crystal  space group  system  functional  remark  isotropic ¹³⁹La hyperfine coupling a [MHz]  axial ¹³⁹La hyperfine coupling b (A∥ = a + 2b) [MHz]
ZrHfO<sub>4</sub>  Pc  Al–La defect pair (AlHf–LaHf), polar orthorhombic phase, Hf and Zr in alternate (001) planes, charge -1, spin 1/2, about C1 symmetry, nucleus: La with 8 O at 2.21 to 2.95 Å, part of the defect, 2.6 Å from the atom with the most spin  DD-PBE0 on HSE06 geometries  this charge is never the stable one; the isotropic part lacks core polarization  35.3  16.2
A-La<sub>2</sub>O<sub>3</sub>  -  F–vacancy defect pair (FO–VO), charge -1, spin 1, on the O site with 6 La at a mean 2.73 Å and the O site with 4 La at a mean 2.39 Å, about Cs symmetry, nucleus: La with 6 O at 2.41 to 3.04 Å, with the most spin  DFT-HSE06  hardly checked against measurements for such a metal; the orbital term is left out, and may be large; the isotropic part lacks core polarization  149  6.64